When the (110) surface of Pr3SbO7 (Cmcm) (ending in half a plane of O over O, from the bulk band edges) is calculated with HSE06 (remark: 4f levels left out), the electron affinity is 2.0 eV. We ran r²SCAN+U on the rhombohedral MgNiO3(10-14) surface (R-3, No. 148) (terminated by O over 2 O, from the bulk band edges) and found that its electron affinity is 5.7 eV. When the ullmannite-type IrSbS(110) surface (terminated by S over Ir, from the bulk band edges) is calculated with r2SCAN, the electron affinity is 3.8 eV. We ran HSE06 on the rhombohedral Ba2NF(0001) surface (R-3m, No. 166) (terminated by half a plane of F over Ba, from the bulk band edges) and found that its electron affinity is 1.4 eV. We ran HSE06 on the tetragonal Ti3Pt4Bi2Sb2(110) surface (I-42m, No. 121) (terminated by TiPt2Sb2 over Pt, from the bulk band edges) and found that its electron affinity is 3.9 eV. We ran r2SCAN on the tetragonal La2NbO5(321) surface (I4/m, No. 87) (terminated by O over O and LaNbO, from the bulk band edges) and found that its electron affinity is 3.7 eV. We ran HSE06 on the rhombohedral BaNi2(AsO4)2(01-12) surface (R-3, No. 148) (terminated by O over Ni, from the bulk band edges) and found that its electron affinity is 2.8 eV. When the orthorhombic Ba2BiAlS5(100) surface (Cmc2_1, No. 36) (terminated by Ba2BiAlS5 over Ba2BiAlS5, from the bulk band edges) is calculated with r²SCAN+rVV10, the electron affinity is 2.6 eV.